With rev-vdW-DF2, we obtain for the O adatom on the Si-terminated Mo3Si(110) surface (10.3 O/nm² adlayer (7 per cell), weakest-bound atom in its most stable position, in the presence of the other adatoms) a maximum host-atom displacement induced by all O atoms in the cell of 0.24 Å and an elastic energy stored in the cell's host lattice by all its oxygen atoms of 0.99 eV. Calculations on the reaction Ir(EtCp)(chd)* → Ir(EtCp)* + chd* on Ir(211) precovered with 7.7 NH per nm² (1.82 nm² cell, chd: 1,3-cyclohexadiene) with harmonic transition-state theory on r2SCAN+rVV10//rev-vdW-DF2 (remark: the same calculation in rev-vdW-DF2 missed its lab check on clean surfaces' barriers; an adsorbate's ring lies on the surface, and has nearly left its metal; the barrier may be too high, as the path starts above the reactants' lowest state; may be too fast, as any rise to the separated fragments isn't counted) yield a log10 of the forward rate constant in s⁻¹ at 200 °C of 0.7, a log10 of the forward rate constant in s⁻¹ at 300 °C of 2.8 and a log10 of the forward rate constant in s⁻¹ at 400 °C of 4.4. Calculations on a bilayer of SnSSe (S-Sn-Se from the bottom) on PtSe2 sliding from AbC AcB to AbC BaC stacking (sites lettered from the bottom, anions in capitals, strained to a common lattice) with optB86b-vdW (remark: not checked against measurements) yield an in-plane lattice parameter a of 3.729 Å. With transition-state theory on r2SCAN+rVV10, we obtain for the reaction O-Hf(C5H5)(NMe2)2* + H2O → O-Hf(C5H5)(NMe2)(OH)* + HNMe2 (co-reactant's ligand exchange; following O-H* + HfCp(NMe2)3 → O-Hf(C5H5)(NMe2)2* + HNMe2; the grafted Hf is bonded to one O and one OH of the surface) on amorphous HfO2 with 6.7 OH per nm² (1.19 nm² cell) (remark: this method missed its lab check on barriers; a higher saddle may lie on the way; one patch of a glass that a learned potential made; the barrier may be largely the molecule's release from another site) a log10 of the rate in s⁻¹ per unoccupied site for gas-phase reactant at 1 Torr crossing the barrier at 200 °C of 3.5, a log10 of the rate in s⁻¹ per unoccupied site for gas-phase reactant at 1 Torr crossing the barrier at 300 °C of 3.3, a log10 of the rate in s⁻¹ per unoccupied site for gas-phase reactant at 1 Torr crossing the barrier at 400 °C of 3.2, a log10 of the rate constant in s⁻¹ from the adsorbed state at 100 °C of 3.1, a log10 of the rate constant in s⁻¹ from the adsorbed state at 200 °C of 5.1 and a log10 of the rate constant in s⁻¹ from the adsorbed state at 300 °C of 6.4. With a mean-field microkinetic model on RPBE//rev-vdW-DF2 (worse than guessing on published processes), we obtain for thermal ALD of ZrSi2 on ZrSi2(021) with Si termination (lattice axes c < a < b), ZrBr4 then SiH3CH3 (doses: 10 Pa for 2 s then 100 Pa for 10 s, with 5 s purges) (remark: this model missed its lab check; saturation is unsure, as dense layers rebuild the surface; no growth of ZrSi2, with solid SiC favoured; that may be false, as this functional puts deposition too far uphill) a net Si loading per cycle at T = 300 °C of 0.017 atoms/nm² and a net Zr loading per cycle at T = 300 °C of 0.00 atoms/nm². Calculations on Y on C's site in C (Fd-3m) (charge +1, no free-carrier scattering, 1e20 defects/cm³, 300 K, relaxation-time approximation) with r2SCAN + T-matrix and Boltzmann transport (remark: this method missed its lab check on dopants that give free carriers; rough, as its electronic state depends on the k-points; rough, as a distortion around the defect is nearly unstable; its structure depends on the supercell's size) yield a frequency up to which the spectral thermal conductivity integrates to 50% of κ_lat of 11 THz and a mean free path below which phonons carry 50% of the heat of 120 nm. Calculations on CuI adsorbed on Al/Cu-terminated η2-CuAl (001) (b < c < a axis convention) with RPBE//rev-vdW-DF2 (remark: the same calculation in rev-vdW-DF2 missed its lab check) yield an E_ads (negative if bound) of -2.58 eV and a formation energy w.r.t. Cu(s) + HI(g) + H2(g) of -1.40 eV. Calculations on a Ni substitutional on Al (Ni_Al) in α-Al2O3 (R-3c) (charge -2, spin 1/2, about C1 symmetry, nucleus: Ni with 4 O at 1.97 to 2.24 Å, part of the defect and with the most spin) with HSE06 (remark: not checked against measurements) yield a nuclear quadrupole coupling constant e²qQ/h of ⁶¹Ni of 97.2 MHz and an EFG asymmetry (Vxx − Vyy)/Vzz of 0.29. Calculations on a Ga atom (bonded to 4 O at 1.81 to 1.87 Å) (the 4th highest in coupling of 4 such) in a-GaZnO (Ga:Zn = 2:1) (defect-free, melt-quenched sample 6) with r2SCAN (remark: such values missed their lab check; a learned potential made the glass) yield a ⁷¹Ga quadrupole coupling constant (C_Q) of -14.9 MHz and an electric-field-gradient (EFG) asymmetry η of 0.40. Calculations on vacancy-assisted Nb migration in Ti2N (P4_2/mnm) (substituting for Ti, as a complex with a vacant Ti site) with optB86b-vdW on r2SCAN geometries (remark: not checked against measurements; activation energies built on it missed their lab check) yield a 3D migration barrier of 2.74 eV and a highest transition-state energy among the impurity hops, referenced to the ground-state impurity–vacancy complex of 2.74 eV. Calculations on Al on Si's site next to Zr on Si's site in alpha-quartz SiO2 (P3221) (charge 0, spin 1/2, about C1 symmetry, nucleus: Si with 4 O at 1.60 to 1.62 Å, 4.78 Å from the atom with the most spin) with r2SCAN on HSE06 geometries (remark: HSE06, which gave the structure, may spread the hole too far) yield a spin-up minus spin-down electron count in the atom's Voronoi cell of 0.000 electrons. Calculations on an S atom (bonded to Ti of the surface) of adsorbed atomic S on bare TiN (100) substrate (adsorbed at a surface density of 0.86 × 10¹⁴ per cm²) with r2SCAN ΔSCF on r2SCAN+rVV10 geometries (remark: not checked against measurements; a bond of the surface opens) yield an EB(S 2p3/2) + Φ(adsorbate-free surface) − EB(S 2p3/2 of S bonded to 2 H in gas-phase H2S) of -7.58 eV, a S 2p3/2 binding-energy shift excluding final-state relaxation, with the pre-adsorption surface work function added (reference: S bonded to 2 H in gas-phase H2S) of -3.31 eV and a final-state (FS) term of the S 2p3/2 CLS (ref. S bound to 2 H in H2S gas, adsorbate-free surface WF added) of -4.27 eV. Calculations on a Zn atom (with a share of the trapped electrons; neighbours O at 2.02, 2.02 and 2.03 Å; nearest metal Ga at 2.43 Å; 2.66 Å from the defect) at interstitial H (charge -1; as a hydroxyl; nearest metals Ga at 2.3 Å, Ga at 2.4 Å, Ga at 2.6 Å, Zn at 2.7 Å and Ga at 3.1 Å) in a-GaZnO (Ga:Zn = 5:1) with LAK on r2SCAN geometries (remark: such values missed their lab check; a learned potential made the glass; metals trap two of the electrons) yield a ⁶⁷Zn quadrupole coupling constant (C_Q) of -21.6 MHz and an electric-field-gradient (EFG) asymmetry η of 0.19. Calculations on an Ir substitutional on Cd (Ir_Cd) in wurtzite CdS (P6_3mc) with r2SCAN+rVV10 (remark: the spin is unsure) yield a number of unpaired electrons (q = +3) of 0.0, a number of unpaired electrons (q = +2) of 1, a number of unpaired electrons (q = +1) of 2, a number of unpaired electrons (q = 0) of 3, a local magnetic moment on the Ir atom in charge state +2, within its PAW sphere of 0.50 μB and a local magnetic moment on the Ir atom in charge state +1, within its PAW sphere of 1.11 μB. With r2SCAN, we obtain for an O atom (bonded to 2 In, 1 Ga and 1 Zn; 3.42 Å from the defect) at an O vacancy (charge +2; the missing O was bonded to 3 In and 1 Zn; nearest metals Zn at 2.1 Å, In at 2.2 Å, In at 2.4 Å, In at 2.6 Å and In at 3.5 Å) in amorphous mixed oxide of indium, gallium and zinc in the atomic proportions 2:1:3 (remark: not checked against measurements; a learned potential made the glass; includes a lasting rearrangement of the glass; without the cell's charged background, about 0.2 eV higher per unit of positive charge; with the core hole its sign may differ) an initial-state O 1s core-level binding energy shift relative to the O average in the defect-free film of 0.76 eV and an initial-state O 1s core-level shift (CLS) from the same atom's binding energy in the pristine structure of 0.07 eV. With r2SCAN+rVV10, we obtain for the etch step HCl(g) → Cl (on 2 La) + H (on 1 O), with the surface's La-O formed (HCl splitting its H-Cl bond, starting over La and O) on hexagonal La2O3(0001) with no adsorbates (periodic slab with a lateral area of 1.20 nm²) a ZPE correction to the reaction energy (separated reactants → product) of 0.12 eV. With rev-vdW-DF2, we obtain for an ordered monolayer of the thiol C10H5F17S (R-SH → RS* + ½ H2, R = 1H,1H,2H,2H-perfluorodecyl) on uncoated NiAl(110) substrate (surface density 2.47 molecules per nm², 2 in each cell) (remark: not checked against measurements) a SAM formation energy per molecule vs the unfunctionalized surface and gas-phase precursor (negative if exothermic) of -1.76 eV, a reaction energy per unit area relative to the uncoated surface and gas-phase molecules (negative = favorable) of -4.3 eV/nm² and a work function of the bare surface of 4.89 eV. Calculations on the reaction I(g) → I(surface) on germanium (100) surface, initially bare with p(2×2) buckled dimers, with 12.5 × 10¹⁴ I atoms/cm² adsorbed (lateral cell area of 1.28 nm²) with HSE06//r2SCAN+rVV10 (remark: r2SCAN+rVV10 missed its lab check on metals; a lower structure may exist; a rebuilt layer, which a real surface needn't reach) yield a ΔEr averaged over coverage from 0 to this value of -1.77 eV. Calculations on an MFM capacitor at 0 V (ferroelectric: Pca21 Hf0.5Zr0.5O2 (111), both electrodes: Rh (111)) (6 cation planes thick, ordered alloy, fcc Rh strained to fit the film, abrupt single-domain model, polarization counted from cubic fluorite, with 1/2 O removed for each outermost cation at its top interface, polarized away from the top interface, planes counted from the interface that the polarization points away from) with r2SCAN+rVV10 (remark: not checked against measurements) yield a local cation–anion polar displacement normal to the interface at cation plane 2 of 0.18 Å, a local cation–anion polar displacement normal to the interface at cation plane 3 of 0.19 Å, a local cation–anion polar displacement normal to the interface at cation plane 4 of 0.19 Å, a local cation–anion polar displacement normal to the interface at cation plane 5 of 0.18 Å and a local cation–anion polar displacement normal to the interface at cation plane 6 of 0.24 Å. Calculations on an O atom (bonded to 3 Ga; 2.66 Å from the defect) at interstitial H (charge -1; as a hydroxyl; nearest metals Ga at 2.3 Å, Ga at 2.5 Å, Ga at 2.7 Å, Ga at 2.8 Å and Ga at 3.0 Å) in a-Ga2O3 with HSE06 on r2SCAN geometries (remark: such values missed their lab check; a learned potential made the glass; metals trap two of the electrons; includes a lasting rearrangement of the glass) yield a C_Q(¹⁷O) of 5.68 MHz. Calculations on an ordered monolayer of the carboxylic acid C7H5F9O2 (R-COOH → RCOO* + ½ H2, R = 1H,1H,2H,2H-perfluorohexyl) on uncoated RuAl(110) substrate (surface density 2.66 molecules per nm², 1 in each cell) with optB88-vdW on rev-vdW-DF2 geometries (remark: not checked against measurements; r2SCAN+rVV10's magnetism here may be an artefact) yield a SAM formation energy per molecule vs the unfunctionalized surface and gas-phase precursor (negative if exothermic) of -1.94 eV. Calculations on Sc migration by the vacancy mechanism in V2AlC (P63/mmc) (on Al's site, paired with a vacancy of Al) with optB86b-vdW on r2SCAN geometries (remark: not checked against measurements; an upper bound; activation energies built on it missed their lab check) yield a migration barrier within the (001) plane of 0.85 eV and a highest transition-state energy among the impurity hops, referenced to the ground-state impurity–vacancy complex of 0.71 eV. Calculations on an O atom (bonded to 3 Ga; 3.14 Å from the defect) at an O vacancy holding two H (charge 0; as two H on metals; the missing O was bonded to 3 Ga; nearest metals Ga at 1.6 Å, Ga at 2.1 Å, Ga at 2.4 Å, In at 3.3 Å and Ga at 3.4 Å) in amorphous In-Ga oxide (In:Ga = 1:1) with r2SCAN (remark: such values missed their lab check; a learned potential made the glass; includes a lasting rearrangement of the glass) yield a C_Q(¹⁷O) of 5.13 MHz and an electric-field-gradient (EFG) asymmetry η of 0.69. Calculations on one He atom in GeSe2 (amorphous) (at one cell's bottleneck, in a ring of 10 Ge and 10 Se atoms, centred 2.5 Å from the nearest atom of the undisturbed glass, closest contact He to Se 2.70 Å) with rev-vdW-DF2 on r2SCAN+rVV10 geometries (remark: not checked against measurements; a learned potential made the glass) yield an ETS − E_gas for permeation (TS: highest point of the easiest path through the glass, gas: free-gas reference state) of 0.18 eV and an Ea for diffusion (highest transition state on the easiest route through the glass vs. the most stable site) of 0.21 eV. Calculations on a Rh substitutional on Si (Rh_Si) in CoSi2 (Fm-3m) with r2SCAN (remark: not checked against measurements) yield a Rh impurity formation energy, referenced to bulk Rh and bulk Si of 0.75 eV. Calculations on the H-C pair (H_i–C_B) in c-BN (charge -2, C1 but nearly Cs symmetry, local vibrational mode: the highest of 3, mainly a stretch of C-H) with r2SCAN (remark: the neighbours' giving way would lower it by roughly 1%) yield an anharmonic fundamental wavenumber without mode coupling of 3362 cm^-1, a ν_anh(0→2) of 6561 cm^-1, an anharmonic v = 0 → 1 transition wavenumber on deuteration (H → D) of 2494 cm^-1, an anharmonicity-corrected H/D isotopic wavenumber ratio of 1.348 and an anharmonic frequency shift relative to the harmonic value of -4.4 %. With PBEsol on HSE06 geometries, we obtain for Ti on Al's site next to Zr on Al's site in wurtzite AlN (P63mc) (charge +1, spin 1/2, about Cs symmetry, nucleus: Al with 4 N at 1.88 to 1.93 Å, 3.0 Å from the atom with the most spin) a ²⁷Al quadrupolar coupling constant of 4.45 MHz and a spin-up minus spin-down electron count in the atom's Voronoi cell of 0.010 electrons. Calculations on an O atom (bonded to 2 In and 1 Zn; to 3 In and 1 Zn without the defect; 3.24 Å from the defect) at an O vacancy (charge 0; the missing O was bonded to 3 In; nearest metals In at 1.5 Å, In at 2.2 Å, In at 2.6 Å, In at 3.5 Å and Zn at 3.5 Å) in amorphous mixed oxide of indium, gallium and zinc in the atomic proportions 5:1:6 with r2SCAN (remark: not checked against measurements; a learned potential made the glass; includes a lasting rearrangement of the glass; with the core hole its sign may differ) yield an initial-state O 1s core-level binding energy shift relative to the O average in the defect-free film of -0.06 eV and an initial-state O 1s core-level shift (CLS) from the same atom's binding energy in the pristine structure of -0.15 eV. With B3LYP-D4/C-PCM, we obtain for the first transition state in the aqueous cleavage of the Si-O bond of Si(OH)F2-OH by H2PO4⁻ (3 further explicit waters, etchant at 1 mol/L, associative path; at this point: Si-O forms) a Si-O bond distance (bond to the leaving group) of 1.637 Å, an imaginary frequency (absolute value) of 123 cm^-1, a length of the forming Si–O bond of 2.284 Å and an angle of the bond being formed to the leaving-group bond of 82 °. Calculations on the O interstitial near the SiO2/4H-SiC(11-20) interface (depth 1.7 Å in amorphous SiO2 measured from interface 1, bonds to 1 O and 1 Si in the 0 charge state and to 2 Si in the -2 state) with r2SCAN (remark: one site in one model; shallow levels aren't counted; its rebonding leaves an atom further out short of a bond; its depth differs with its charge) yield a thermodynamically stable charge state with EF at the 4H-SiC valence band maximum of -1 e and a q(EF = EC), 4H-SiC of -2 e. With TASK on r2SCAN geometries, we obtain for cubic SrTiO3 (Pm-3m) with Cl/(Cl+O) = 2.08% (1.0×10²¹ cm⁻³) (periodically doped with neutral impurities, r2SCAN cell parameters from before doping, excluding SOC) (remark: not checked against measurements; forms that distort the whole host were lower) an energy shift upon doping of the lowest component of the split valence band maximum of -0.082 eV, a spectral weight carried by the lowest component of the split valence band maximum of 62 %, a doping-induced shift of the second-lowest sublevel of the split valence band edge of 0.008 eV and a spectral weight of the second-lowest VBM-derived level of 33 %. Calculations on HCHO(ads) → HCO(ads) + H(ads) on ε-TaN(10-11) (N termination) with r2SCAN+rVV10//rev-vdW-DF2 (remark: the same calculation in rev-vdW-DF2 missed its lab check) yield an activation energy from the adsorbed reactant of 0.68 eV and an apparent activation barrier, referenced to the gas-phase reactant of -2.87 eV.